Ge monomer on bare AlN(10-10) by transition-state theory on HSE06//r²SCAN+rVV10 with r²SCAN+rVV10's prefactor (remark: the same calculation in r2SCAN+rVV10 missed its lab check on barriers; assumes that the spin changes freely along the path; only a scale, as the barrier is under 3 kT) → jump rate per path along the easiest diffusion direction at 400 °C 2.4e+11 s⁻¹